Relaxed structures from a DFT study of these cases:
- dicarbonyl(cyclopentadienyl)cobalt adsorbed on a full inhibitor layer of acetic acid (bound by AcOH + OH* → C2H3O2* + H2O; 3.4 per nm²) on amorphous SiO2 with 4.1 OH per nm²
- the reaction [C2H3O2]* + CoCp(CO)2 → [C2H3O2]Co(C5H5)(CO)* + CO (CoCp(CO)2 = dicarbonyl(cyclopentadienyl)cobalt) at a full inhibitor layer of acetic acid (bound by AcOH + OH* → C2H3O2* + H2O; 3.4 per nm²) on amorphous SiO2 with 4.1 OH per nm²
- the reaction CoCp(CO)2 → Co(C5H5)(CO)* + CO (CoCp(CO)2 = dicarbonyl(cyclopentadienyl)cobalt) at a full inhibitor layer of acetic acid (bound by AcOH + OH* → C2H3O2* + H2O; 3.4 per nm²) on amorphous SiO2 with 4.1 OH per nm²
- the reaction O-H* + CoCp(CO)2 → O-Co(CO)2* + CpH (CoCp(CO)2 = dicarbonyl(cyclopentadienyl)cobalt) at a full inhibitor layer of acetic acid (bound by AcOH + OH* → C2H3O2* + H2O; 3.4 per nm²) on amorphous SiO2 with 4.1 OH per nm²
- dicarbonyl(cyclopentadienyl)cobalt adsorbed on a full inhibitor layer of acetic acid (bound by AcOH + OH* → C2H3O2* + H2O; 3.4 per nm²), less one molecule per cell, on amorphous SiO2 with 4.1 OH per nm²
- the reaction [C2H3O2]* + CoCp(CO)2 → [C2H3O2]Co(C5H5)(CO)* + CO (CoCp(CO)2 = dicarbonyl(cyclopentadienyl)cobalt) at a full inhibitor layer of acetic acid (bound by AcOH + OH* → C2H3O2* + H2O; 3.4 per nm²), less one molecule per cell, on amorphous SiO2 with 4.1 OH per nm²
- the reaction O-H* + CoCp(CO)2 → O-Co(CO)2* + CpH (CoCp(CO)2 = dicarbonyl(cyclopentadienyl)cobalt) at a full inhibitor layer of acetic acid (bound by AcOH + OH* → C2H3O2* + H2O; 3.4 per nm²), less one molecule per cell, on amorphous SiO2 with 4.1 OH per nm²
- the reaction CoCp(CO)2 → Co(C5H5)(CO)* + CO (CoCp(CO)2 = dicarbonyl(cyclopentadienyl)cobalt) at a full inhibitor layer of acetic acid (bound by AcOH + OH* → C2H3O2* + H2O; 3.4 per nm²), less one molecule per cell, on amorphous SiO2 with 4.1 OH per nm²

They can include metastable forms and reference structures, such as a clean host or a free molecule. Learned potentials proposed many of the starting structures, and made any amorphous part.

A slab (C10CoH19O66Si29), relaxed in r2SCAN+rVV10 with the first 34 atoms held:
125
Lattice="12.0481 0 0 -0.1842 12.0409 0 0 0 27.5" pbc="T T F"
H 6.495 8.504 6
H 1.397 2.37 6.221
H 5.891 4.253 6.189
H 11.44 11.547 6.235
O 0.269 11.591 6.618
O 0.771 2.226 6.933
O 8.161 3.645 7.092
H 10.633 4.226 7.212
Si 6.606 3.958 7.436
Si 6.571 8.685 7.449
Si 0.771 0.764 7.654
O 7.192 10.182 7.743
H 2.94 4.14 7.884
Si 9.444 3.98 8.027
O 5.941 2.668 8.148
O 7.549 7.546 8.092
O 5.076 8.57 8.086
O 2.237 0.405 8.21
O 6.488 5.182 8.481
O 9.145 0.083 8.704
O 11.695 0.874 8.784
O 9.067 5.368 8.81
O 3.884 10.753 8.875
O 9.703 2.679 8.951
Si 7.654 6.183 8.968
Si 7.948 10.878 9
Si 3.326 0.06 9.347
Si 10.2 1.178 9.301
Si 4.285 9.267 9.312
O 8.806 9.659 9.647
O 2.968 8.441 9.835
O 6.863 11.426 10.101
O 5.329 9.28 10.562
O 2.308 11.819 10.685
Si 3 4.3 9.325
O 3.01 5.895 9.464
O 4.473 1.164 9.664
Si 5.349 2.525 9.655
O 4.365 3.749 9.986
O 1.788 3.583 10.126
O 7.314 6.456 10.524
Si 2.845 7.023 10.577
O 6.536 2.682 10.757
O 10.335 1.099 10.905
Si 9.201 9.486 11.22
O 1.407 6.777 11.287
O 10.685 10.01 11.501
O 11.738 3.282 11.551
O 4.13 7.041 11.587
Si 1.307 3.313 11.654
O 9.002 7.974 11.748
Si 7.106 11.493 11.711
O 9.051 3.185 11.755
Si 10.462 2.365 11.925
Si 4.969 8.407 11.921
O 7.88 0.903 12.036
Si 7.6 2.485 11.952
Si 7.667 7.083 11.963
Si 1.999 0.291 12.131
O 8.193 10.387 12.095
O 1.965 1.923 12.203
O 0.321 11.81 12.347
O 6.404 7.956 12.524
O 1.752 4.57 12.607
Si 1.22 6.106 12.764
Si 11.404 10.62 12.817
O 5.886 11.262 12.757
O 4 9.258 12.893
O 7.969 5.93 13.05
O 2.747 11.618 13.253
O 10.748 1.837 13.408
O 7.054 2.883 13.44
O 11.752 6.07 13.372
O 0.205 9.361 13.38
O 1.956 7.236 13.686
O 10.367 11.273 13.884
Si 3.35 10.288 13.965
H 5.578 4.823 14.066
H 5.154 6.507 14.305
Si 1.144 8.483 14.361
Si 5.884 11.39 14.393
Si 10.284 0.738 14.51
Si 8.544 5.7 14.537
O 9.162 4.202 14.61
O 8.673 1.007 14.667
Si 7.356 1.911 14.714
O 6.105 0.898 14.801
C 5.196 5.535 14.8
Si 11.308 6.485 14.887
O 9.722 6.768 14.893
O 2.266 9.511 14.895
O 7.132 10.488 14.983
O 4.522 10.762 14.958
H 4.2 5.247 15.128
H 9.78 4.013 15.327
O 0.106 7.773 15.407
O 1.635 5.024 15.493
O 7.416 5.955 15.686
H 9.464 9.602 15.768
O 11.047 0.95 15.875
O 11.503 5.22 15.957
C 6.114 5.626 15.974
O 7.223 2.783 16.131
C 0.69 4.668 16.151
C 7.663 10.616 16.23
H 8.2 8.568 16.405
C 8.665 9.55 16.511
H 0.293 2.692 16.738
O 9.212 2.408 17.024
O 7.345 11.506 16.981
O 5.798 5.484 17.12
C 8.015 2.663 17.183
C 0.697 3.606 17.19
H 1.716 3.419 17.517
H 9.067 9.67 17.513
Co 10.442 0.985 17.627
H 0.054 3.873 18.027
C 11.277 11.713 17.968
O -0.095 10.811 18.165
H 6.689 3.763 18.389
C 7.34 2.893 18.479
H 6.706 2.024 18.679
C 9.97 1.05 19.269
H 8.059 3.015 19.282
O 9.675 1.071 20.379

A slab (C8H20O64Si29), relaxed in r2SCAN+rVV10 with the first 34 atoms held:
121
Lattice="12.0481 0 0 -0.1842 12.0409 0 0 0 27.5" pbc="T T F"
H 6.495 8.504 6
H 1.397 2.37 6.221
H 5.891 4.253 6.189
H 11.44 11.547 6.235
O 0.269 11.591 6.618
O 0.771 2.226 6.933
O 8.161 3.645 7.092
H 10.633 4.226 7.212
Si 6.606 3.958 7.436
Si 6.571 8.685 7.449
Si 0.771 0.764 7.654
O 7.192 10.182 7.743
H 2.94 4.14 7.884
Si 9.444 3.98 8.027
O 5.941 2.668 8.148
O 7.549 7.546 8.092
O 5.076 8.57 8.086
O 2.237 0.405 8.21
O 6.488 5.182 8.481
O 9.145 0.083 8.704
O 11.695 0.874 8.784
O 9.067 5.368 8.81
O 3.884 10.753 8.875
O 9.703 2.679 8.951
Si 7.654 6.183 8.968
Si 7.948 10.878 9
Si 3.326 0.06 9.347
Si 10.2 1.178 9.301
Si 4.285 9.267 9.312
O 8.806 9.659 9.647
O 2.968 8.441 9.835
O 6.863 11.426 10.101
O 5.329 9.28 10.562
O 2.308 11.819 10.685
Si 3.006 4.297 9.326
O 3.017 5.893 9.451
O 4.469 1.163 9.659
Si 5.352 2.518 9.657
O 4.371 3.745 9.987
O 1.793 3.599 10.145
O 7.31 6.46 10.516
Si 2.859 7.019 10.564
O 6.525 2.636 10.774
O 10.318 1.095 10.906
Si 9.202 9.487 11.217
O 1.407 6.797 11.255
O 11.714 3.273 11.522
O 10.679 10.027 11.514
O 4.139 7.025 11.573
Si 1.281 3.311 11.658
O 9.018 7.973 11.728
Si 7.1 11.481 11.713
O 9.016 3.181 11.755
Si 10.431 2.375 11.909
Si 4.982 8.387 11.918
Si 7.578 2.459 11.985
Si 7.687 7.076 11.952
Si 1.997 0.286 12.135
O 7.887 0.877 12.087
O 8.184 10.371 12.093
O 1.951 1.922 12.206
O 0.314 11.816 12.364
O 6.418 7.937 12.52
O 1.666 4.581 12.627
Si 1.149 6.126 12.708
O 5.869 11.236 12.742
Si 11.388 10.634 12.835
O 3.989 9.227 12.879
O 8.06 5.913 12.998
O 11.665 6.175 13.268
O 2.737 11.593 13.255
O 10.705 1.869 13.402
O 0.177 9.371 13.412
O 7.035 2.847 13.468
O 1.901 7.179 13.71
O 10.341 11.302 13.894
Si 3.347 10.257 13.955
Si 1.114 8.463 14.368
Si 5.893 11.342 14.381
Si 10.287 0.77 14.506
Si 8.5 5.72 14.531
O 9.02 4.222 14.746
O 6.142 0.837 14.809
O 8.72 1.093 14.839
Si 7.333 1.922 14.78
Si 11.289 6.456 14.836
O 2.267 9.465 14.885
O 7.174 10.449 14.923
O 4.53 10.711 14.946
O 9.707 6.738 14.957
O 7.141 6.196 15.358
O 0.076 7.743 15.409
O 11.766 5.089 15.601
H 9.219 3.88 15.651
O 11.204 0.855 15.817
H 9.597 9.972 15.85
H 11.411 1.714 16.221
O 7.098 2.763 16.18
H 8.551 8.617 16.18
C 7.581 10.51 16.224
C 8.767 9.644 16.479
C 7.008 6.219 16.698
H 4.888 6.256 16.686
H 5.635 7.839 16.715
C 11.719 4.541 16.844
O -0.022 3.388 16.986
O 7.015 11.196 17.037
O 9.108 3.078 17.119
C 5.712 6.827 17.119
C 7.927 2.832 17.243
O 7.862 5.789 17.438
H 9.044 9.689 17.527
H 10.197 5.676 17.768
C 11.258 5.457 17.928
H 11.804 6.402 17.892
H 5.636 6.846 18.201
C 7.241 2.582 18.536
H 6.954 1.527 18.566
H 6.325 3.17 18.587
H 11.378 4.977 18.894
H 7.903 2.819 19.363

A slab (C15CoH25O66Si29), relaxed in r2SCAN+rVV10 with the first 34 atoms held:
136
Lattice="12.0481 0 0 -0.1842 12.0409 0 0 0 27.5" pbc="T T F"
H 6.495 8.504 6
H 1.397 2.37 6.221
H 5.891 4.253 6.189
H 11.44 11.547 6.235
O 0.269 11.591 6.618
O 0.771 2.226 6.933
O 8.161 3.645 7.092
H 10.633 4.226 7.212
Si 6.606 3.958 7.436
Si 6.571 8.685 7.449
Si 0.771 0.764 7.654
O 7.192 10.182 7.743
H 2.94 4.14 7.884
Si 9.444 3.98 8.027
O 5.941 2.668 8.148
O 7.549 7.546 8.092
O 5.076 8.57 8.086
O 2.237 0.405 8.21
O 6.488 5.182 8.481
O 9.145 0.083 8.704
O 11.695 0.874 8.784
O 9.067 5.368 8.81
O 3.884 10.753 8.875
O 9.703 2.679 8.951
Si 7.654 6.183 8.968
Si 7.948 10.878 9
Si 3.326 0.06 9.347
Si 10.2 1.178 9.301
Si 4.285 9.267 9.312
O 8.806 9.659 9.647
O 2.968 8.441 9.835
O 6.863 11.426 10.101
O 5.329 9.28 10.562
O 2.308 11.819 10.685
Si 2.992 4.308 9.33
O 2.968 5.901 9.485
O 4.468 1.17 9.663
Si 5.348 2.529 9.657
O 4.364 3.757 9.98
O 1.786 3.601 10.15
O 7.299 6.476 10.508
Si 2.835 7.033 10.6
O 6.527 2.674 10.772
O 10.327 1.097 10.906
Si 9.209 9.491 11.218
O 1.407 6.805 11.35
O 10.693 10.018 11.5
O 11.736 3.27 11.563
O 4.133 7.036 11.587
Si 1.305 3.317 11.673
O 9.009 7.978 11.735
Si 7.111 11.492 11.709
O 9.044 3.183 11.762
Si 10.452 2.364 11.921
Si 7.671 7.085 11.946
Si 4.978 8.398 11.922
Si 7.59 2.484 11.974
Si 2.011 0.299 12.132
O 7.88 0.9 12.058
O 8.213 10.402 12.095
O 1.992 1.933 12.202
O 0.313 11.858 12.32
O 6.416 7.956 12.523
O 1.709 4.568 12.657
O 5.889 11.241 12.744
Si 1.179 6.105 12.808
Si 11.453 10.627 12.79
O 3.993 9.248 12.878
O 8.002 5.891 12.971
O 2.756 11.607 13.242
O 0.327 9.39 13.274
O 10.73 1.822 13.408
O 11.722 6.054 13.448
O 7.074 2.878 13.467
O 1.921 7.171 13.798
O 10.424 11.251 13.904
Si 3.358 10.279 13.956
Si 1.147 8.51 14.359
Si 5.906 11.366 14.379
Si 10.258 0.704 14.462
Si 8.513 5.737 14.486
H 2.508 2.009 14.608
O 8.687 1.009 14.737
O 9.16 4.27 14.681
O 6.123 0.872 14.786
Si 7.346 1.919 14.756
O 9.625 6.885 14.818
Si 11.214 6.592 14.912
O 2.304 9.487 14.902
O 4.546 10.733 14.942
O 7.177 10.478 14.951
O -0.004 7.922 15.34
O 7.152 6.021 15.395
H 9.548 4.06 15.543
C 2.256 1.888 15.648
O 10.983 0.892 15.913
H 9.552 9.872 15.87
H 0.637 3.389 15.966
O 11.47 5.447 16.055
O 7.215 2.76 16.165
C 7.581 10.582 16.249
H 3.558 0.21 16.337
C 1.308 2.654 16.385
H 8.42 8.644 16.38
H 10.495 1.496 16.51
Co 0.811 0.631 16.567
C 2.813 0.956 16.557
C 8.725 9.678 16.556
C 7.176 5.833 16.731
H 5.161 5.239 16.953
C 0.473 11.039 16.994
O 7.044 11.334 17.024
O 9.243 2.569 17.106
H 5.415 6.97 17.081
C 8.042 2.662 17.233
O 8.203 5.553 17.31
C 11.275 5.506 17.429
C 5.834 6 17.354
O 0.405 9.943 17.385
H 10.273 7.391 17.497
H 9.045 9.815 17.584
C 1.338 2.281 17.762
C 4.363 9.454 17.756
C 2.249 1.207 17.866
H -0.066 7.474 17.873
O 11.293 4.486 18.047
C 11.084 6.869 18.007
O 3.774 10.31 18.188
H 5.905 5.911 18.434
H 0.742 2.717 18.545
C 7.323 2.66 18.532
H 6.45 3.308 18.497
H 6.968 1.637 18.694
H 2.488 0.651 18.759
H 10.847 6.772 19.062
H 8.001 2.943 19.331

A slab (C14CoH25O65Si29), relaxed in r2SCAN+rVV10 with the first 34 atoms held:
134
Lattice="12.0481 0 0 -0.1842 12.0409 0 0 0 27.5" pbc="T T F"
H 6.495 8.504 6
H 1.397 2.37 6.221
H 5.891 4.253 6.189
H 11.44 11.547 6.235
O 0.269 11.591 6.618
O 0.771 2.226 6.933
O 8.161 3.645 7.092
H 10.633 4.226 7.212
Si 6.606 3.958 7.436
Si 6.571 8.685 7.449
Si 0.771 0.764 7.654
O 7.192 10.182 7.743
H 2.94 4.14 7.884
Si 9.444 3.98 8.027
O 5.941 2.668 8.148
O 7.549 7.546 8.092
O 5.076 8.57 8.086
O 2.237 0.405 8.21
O 6.488 5.182 8.481
O 9.145 0.083 8.704
O 11.695 0.874 8.784
O 9.067 5.368 8.81
O 3.884 10.753 8.875
O 9.703 2.679 8.951
Si 7.654 6.183 8.968
Si 7.948 10.878 9
Si 3.326 0.06 9.347
Si 10.2 1.178 9.301
Si 4.285 9.267 9.312
O 8.806 9.659 9.647
O 2.968 8.441 9.835
O 6.863 11.426 10.101
O 5.329 9.28 10.562
O 2.308 11.819 10.685
Si 2.994 4.306 9.33
O 2.967 5.899 9.483
O 4.468 1.17 9.663
Si 5.348 2.529 9.657
O 4.367 3.758 9.98
O 1.79 3.594 10.151
O 7.301 6.475 10.508
Si 2.836 7.031 10.597
O 6.53 2.674 10.768
O 10.328 1.098 10.906
Si 9.209 9.492 11.218
O 1.407 6.803 11.344
O 10.691 10.023 11.503
O 11.739 3.271 11.56
O 4.135 7.033 11.583
Si 1.308 3.313 11.674
O 9.01 7.98 11.736
Si 7.11 11.492 11.709
O 9.045 3.184 11.763
Si 10.454 2.367 11.919
Si 7.673 7.085 11.946
Si 4.979 8.396 11.921
Si 7.59 2.485 11.972
Si 2.014 0.295 12.135
O 7.878 0.901 12.057
O 8.212 10.401 12.095
O 1.992 1.93 12.211
O 0.318 11.853 12.328
O 6.416 7.954 12.522
O 1.714 4.567 12.655
O 5.889 11.238 12.745
Si 1.181 6.103 12.802
Si 11.448 10.628 12.797
O 3.992 9.242 12.878
O 8.005 5.893 12.973
O 2.762 11.603 13.242
O 0.309 9.386 13.288
O 10.734 1.828 13.406
O 11.723 6.049 13.441
O 7.065 2.882 13.461
O 1.922 7.171 13.79
O 10.418 11.261 13.906
Si 3.36 10.273 13.959
Si 1.145 8.505 14.361
Si 5.906 11.367 14.381
Si 10.253 0.715 14.461
Si 8.514 5.735 14.487
O 8.682 1.024 14.728
H 2.579 1.871 14.689
O 9.147 4.263 14.682
O 6.113 0.875 14.78
Si 7.335 1.924 14.751
O 9.634 6.872 14.826
Si 11.224 6.575 14.911
O 2.299 9.486 14.9
O 4.552 10.72 14.945
O 7.181 10.49 14.957
O 0.006 7.901 15.347
O 7.154 6.036 15.396
H 9.533 4.043 15.543
C 2.297 1.764 15.724
H 9.578 9.865 15.845
O 10.973 0.912 15.913
H 0.744 3.343 15.999
O 11.483 5.416 16.04
O 7.198 2.766 16.159
C 7.63 10.62 16.24
C 1.37 2.578 16.436
H 8.427 8.659 16.358
H 3.497 0.024 16.452
H 10.483 1.516 16.509
C 8.752 9.685 16.536
Co 0.772 0.58 16.608
C 2.785 0.809 16.649
C 7.177 5.876 16.734
H 5.14 5.365 16.985
C 0.349 10.997 17.027
O 7.148 11.415 17.007
O 9.226 2.588 17.101
H 5.46 7.086 17.057
C 8.025 2.673 17.228
O 8.192 5.566 17.318
C 11.292 5.463 17.415
C 5.844 6.111 17.36
O 0.216 9.906 17.415
H 10.277 7.342 17.493
H 9.088 9.815 17.561
C 1.348 2.208 17.815
C 2.204 1.092 17.943
H -0.068 7.429 17.883
O 11.327 4.438 18.026
C 11.085 6.819 18.004
H 5.919 6.049 18.441
C 7.306 2.671 18.526
H 6.433 3.318 18.492
H 0.753 2.673 18.583
H 6.952 1.648 18.688
H 2.393 0.529 18.845
H 10.841 6.71 19.056
H 7.984 2.954 19.326

A slab (C8H20O64Si29), relaxed in r2SCAN+rVV10 with the first 34 atoms held:
121
Lattice="12.0481 0 0 -0.1842 12.0409 0 0 0 27.5" pbc="T T F"
H 6.495 8.504 6
H 1.397 2.37 6.221
H 5.891 4.253 6.189
H 11.44 11.547 6.235
O 0.269 11.591 6.618
O 0.771 2.226 6.933
O 8.161 3.645 7.092
H 10.633 4.226 7.212
Si 6.606 3.958 7.436
Si 6.571 8.685 7.449
Si 0.771 0.764 7.654
O 7.192 10.182 7.743
H 2.94 4.14 7.884
Si 9.444 3.98 8.027
O 5.941 2.668 8.148
O 7.549 7.546 8.092
O 5.076 8.57 8.086
O 2.237 0.405 8.21
O 6.488 5.182 8.481
O 9.145 0.083 8.704
O 11.695 0.874 8.784
O 9.067 5.368 8.81
O 3.884 10.753 8.875
O 9.703 2.679 8.951
Si 7.654 6.183 8.968
Si 7.948 10.878 9
Si 3.326 0.06 9.347
Si 10.2 1.178 9.301
Si 4.285 9.267 9.312
O 8.806 9.659 9.647
O 2.968 8.441 9.835
O 6.863 11.426 10.101
O 5.329 9.28 10.562
O 2.308 11.819 10.685
Si 3.002 4.298 9.327
O 3.009 5.892 9.467
O 4.472 1.164 9.662
Si 5.352 2.522 9.656
O 4.369 3.747 9.988
O 1.791 3.579 10.132
O 7.313 6.463 10.517
Si 2.846 7.023 10.578
O 6.54 2.664 10.758
O 10.339 1.101 10.906
Si 9.199 9.494 11.219
O 1.407 6.776 11.287
O 10.682 10.025 11.5
O 11.743 3.277 11.571
O 4.131 7.039 11.587
Si 1.314 3.31 11.66
O 9.014 7.98 11.738
Si 7.1 11.496 11.713
O 9.049 3.184 11.76
Si 10.459 2.367 11.925
Si 4.974 8.403 11.926
Si 7.598 2.478 11.963
Si 7.678 7.09 11.951
Si 2.007 0.287 12.135
O 7.897 0.897 12.053
O 8.187 10.386 12.094
O 1.973 1.92 12.211
O 0.322 11.817 12.356
O 6.411 7.947 12.519
O 1.756 4.57 12.611
O 5.869 11.283 12.746
Si 1.218 6.104 12.763
Si 11.411 10.619 12.814
O 4.002 9.255 12.891
O 8.003 5.928 13.016
O 2.746 11.607 13.256
O 10.729 1.826 13.415
O 7.045 2.884 13.44
O 11.753 6.062 13.377
O 0.203 9.359 13.379
O 1.953 7.233 13.686
H 5.412 5.221 13.809
O 10.372 11.271 13.892
Si 3.359 10.279 13.972
Si 1.144 8.481 14.362
Si 5.885 11.394 14.389
Si 10.229 0.72 14.481
Si 8.542 5.699 14.516
O 9.169 4.211 14.612
O 8.662 1.057 14.734
Si 7.321 1.945 14.747
H 4.096 6.062 14.688
O 6.097 0.903 14.806
C 5.059 5.569 14.783
Si 11.305 6.481 14.891
O 9.72 6.762 14.9
O 2.265 9.508 14.895
O 7.164 10.505 14.914
O 4.525 10.768 14.959
H 9.651 3.976 15.416
H 4.963 4.68 15.412
C 6.061 6.493 15.387
O 0.103 7.773 15.405
O 1.648 5.023 15.533
O 7.31 5.91 15.56
H 9.406 9.547 15.683
O 5.867 7.612 15.758
O 10.986 0.858 15.903
O 11.51 5.223 15.966
O 7.159 2.834 16.13
C 0.684 4.655 16.156
C 7.603 10.547 16.207
H 8.173 8.54 16.425
H 10.496 1.419 16.522
C 8.65 9.522 16.467
H 0.43 2.622 16.615
O 7.163 11.338 17.002
O 9.197 2.85 17.083
C 7.998 3.04 17.151
C 0.666 3.546 17.15
H 9.095 9.683 17.445
H 1.654 3.437 17.59
H 11.95 3.699 17.909
H 6.824 4.515 18.101
C 7.294 3.563 18.356
H 6.499 2.872 18.637
H 7.994 3.697 19.175

A slab (C15CoH25O66Si29), relaxed in r2SCAN+rVV10 with the first 34 atoms held:
136
Lattice="12.0481 0 0 -0.1842 12.0409 0 0 0 27.5" pbc="T T F"
H 6.495 8.504 6
H 1.397 2.37 6.221
H 5.891 4.253 6.189
H 11.44 11.547 6.235
O 0.269 11.591 6.618
O 0.771 2.226 6.933
O 8.161 3.645 7.092
H 10.633 4.226 7.212
Si 6.606 3.958 7.436
Si 6.571 8.685 7.449
Si 0.771 0.764 7.654
O 7.192 10.182 7.743
H 2.94 4.14 7.884
Si 9.444 3.98 8.027
O 5.941 2.668 8.148
O 7.549 7.546 8.092
O 5.076 8.57 8.086
O 2.237 0.405 8.21
O 6.488 5.182 8.481
O 9.145 0.083 8.704
O 11.695 0.874 8.784
O 9.067 5.368 8.81
O 3.884 10.753 8.875
O 9.703 2.679 8.951
Si 7.654 6.183 8.968
Si 7.948 10.878 9
Si 3.326 0.06 9.347
Si 10.2 1.178 9.301
Si 4.285 9.267 9.312
O 8.806 9.659 9.647
O 2.968 8.441 9.835
O 6.863 11.426 10.101
O 5.329 9.28 10.562
O 2.308 11.819 10.685
Si 3.002 4.301 9.328
O 3.006 5.896 9.468
O 4.47 1.165 9.662
Si 5.351 2.522 9.655
O 4.37 3.749 9.987
O 1.792 3.589 10.139
O 7.305 6.474 10.512
Si 2.846 7.024 10.583
O 6.538 2.657 10.759
O 10.339 1.102 10.906
Si 9.205 9.496 11.218
O 1.413 6.775 11.304
O 10.683 10.037 11.502
O 11.744 3.276 11.569
O 4.137 7.038 11.584
Si 1.314 3.314 11.667
O 9.022 7.98 11.733
Si 7.102 11.491 11.714
O 9.045 3.181 11.755
Si 10.457 2.369 11.924
Si 7.685 7.093 11.944
Si 4.98 8.401 11.924
Si 7.597 2.471 11.963
Si 2.012 0.292 12.135
O 7.898 0.89 12.056
O 8.187 10.381 12.094
O 1.985 1.925 12.208
O 0.326 11.831 12.359
O 6.418 7.948 12.524
O 1.75 4.568 12.629
Si 1.212 6.104 12.782
Si 11.415 10.631 12.816
O 5.876 11.269 12.754
O 4.009 9.245 12.899
O 8.014 5.909 12.983
O 2.758 11.604 13.246
O 10.725 1.832 13.413
O 7.04 2.871 13.439
O 11.748 6.069 13.393
O 0.218 9.372 13.367
H 5.625 5.478 13.538
O 1.95 7.23 13.708
O 10.381 11.284 13.898
Si 3.359 10.277 13.969
Si 1.137 8.487 14.366
Si 5.896 11.377 14.397
Si 10.24 0.734 14.489
C 5.16 5.432 14.519
Si 8.554 5.678 14.479
H 4.184 5.911 14.514
O 9.199 4.206 14.579
O 6.111 0.884 14.813
O 8.67 1.062 14.755
Si 7.321 1.944 14.753
H 5.011 4.375 14.764
Si 11.278 6.501 14.902
O 9.69 6.779 14.866
O 2.267 9.51 14.898
O 7.17 10.484 14.933
O 4.529 10.754 14.962
O 2.456 1.747 15.383
C 3.376 2.395 15.444
H 9.523 3.905 15.447
O 0.078 7.801 15.4
O 7.335 5.895 15.549
O 1.607 5.008 15.597
C 6.001 6.04 15.58
H 9.584 9.929 15.783
O 11.007 0.873 15.904
O 11.472 5.279 16.006
O 7.152 2.852 16.117
C 7.613 10.566 16.228
C 0.635 4.721 16.254
H 8.49 8.645 16.269
H 10.544 1.451 16.526
O 5.496 6.608 16.544
C 8.778 9.676 16.473
H 0.394 2.746 16.928
O 9.199 2.952 17.034
O 7.088 11.304 17.023
C 7.99 3.043 17.154
C 0.597 3.728 17.365
H 9.109 9.767 17.503
H 4.707 9.783 17.591
H 1.57 3.683 17.847
H 11.854 3.958 18.074
C 7.759 6.836 18.135
O 8.876 6.511 18.178
Co 6.14 7.345 18.152
H 3.322 7.554 18.176
H 6.789 4.39 18.251
C 7.278 3.417 18.399
C 4.946 9.077 18.37
H 6.494 2.688 18.606
C 4.195 7.901 18.709
H 7.978 3.493 19.225
C 6.071 9.11 19.214
H 6.847 9.859 19.203
C 4.817 7.232 19.788
C 6.014 7.952 20.072
H 4.471 6.336 20.277
H 6.744 7.697 20.825
